bare W(110) vs. a-SiO2 (4.1 OH/nm²), initial uptake of (cyclopentadienyl)tris(dimethylamido)hafnium after the inhibitor C6H6 (100 Pa; a layer with a one-molecule gap in each cell wherever it stays), precursor partial pressure 10 Pa by transition-state theory on optB88-vdW//r2SCAN+rVV10 (no better than guessing on published processes) (remark: r2SCAN+rVV10 missed its lab check on sticking probabilities; first steps on ideal surfaces, not a film's selectivity; one patch of a glass that a learned potential made; the limits are for a further step that takes 1 s or no time; the slab has a lower form; this approach missed its lab check on selectivity; uptake on W(110) is rough) -> lower bound on the base-10 logarithm of the uptake rate on W(110) relative to SiO2 at 150 °C -2.4, upper limit of log10(R_W(110)/R_SiO2) for uptake at 150 °C 0.0